Calculated properties

Crystal; Space group; Theory; Sliding energy barrier [meV Å⁻²]; Energy barrier for interlayer sliding at the more resistant gap if two exist [meV Å⁻²]
HfTeS; P-3m1; rev-vdW-DF2; 1.71; 2.34
2H-SnS2; P-3m1; r²SCAN+rVV10; 1.75; 1.75